free-standing rock-salt (Fm-3m) ZnO(110) slab with 5 cation layers, zero adsorbate coverage / r2SCAN+rVV10 (remark: not checked against measurements) / energy of the crystal that it was cut from relative to the bulk wurtzite (P63mc) phase: 148.0 meV per cation